We ran DFT-r2SCAN on AuNb8 [I4/mmm] (biaxial ε_∥ = -1%, (001) plane) and found that its density of states within about 0.2 eV of the Fermi energy is 0.857 states/eV per atom, its strain energy E_s is 2.987 meV per atom and its avg. in-plane stress (+ = tension) is -2.663 GPa.